Simulation summary

With PBEsol on rescaled r2SCAN geometries, we obtain for the Ni-O pair (Ni on Cu's site and interstitial O) in Cu (Fm-3m) (108-site supercell) (remark: not checked against measurements; only an order of magnitude, with no vibrational entropy) a log10 of the equilibrium association constant K = [XY]/([X][Y]) in dilute solution at 100 °C (pair and free-solute concentrations per host atom) of 1.8 and a log10 of the equilibrium association constant K = [XY]/([X][Y]) in dilute solution at 400 °C (pair and free-solute concentrations per host atom) of 1.3.
Calculations on the Cu-Ti complex formed by replacing two Al atoms with one Cu and one Ti in Al (Fm-3m, No. 225) (108 atoms in the defect-free supercell) with r²SCAN (remark: not checked against measurements; may not be converged with the k-mesh; only an order of magnitude, with no vibrational entropy) yield a log10 of the equilibrium association constant K = [XY]/([X][Y]) in dilute solution at 100 °C (pair and free-solute concentrations per host atom) of 1.9 and a log10 of the equilibrium association constant K = [XY]/([X][Y]) in dilute solution at 400 °C (pair and free-solute concentrations per host atom) of 1.7.